DFT results

* baddeleyite-type hafnium oxide, In incorporated on the Hf sublattice next to In incorporated on the Hf sublattice, charge -1, spin 1/2, about C1 symmetry: DD-PBE0 on HSE06 geometries (remark: this charge is never the stable one) net spin on all the Hf atoms -0.02 electrons, net spin on all the In atoms -0.01 electrons, net spin on all the O atoms 1.02 electrons